Simulation summary

We ran r2SCAN+rVV10 on Al-terminated AlB2(0001) covered by Ag(111) and found that its interfacial cleavage energy is 2.18 J m⁻², its W_adh (upper limit 2 × metal surface energy) is 2.18 J m⁻², its equilibrium contact angle is 40 deg and its interfacial distance is 2.18 Å.

We ran r2SCAN+rVV10 on Cmcm ZrSi(010) on R-3c Ga2O3(10-11) (remark: this method failed a lab check: work of separation) and found that its work of separation (WoS) is 1.66 J m⁻².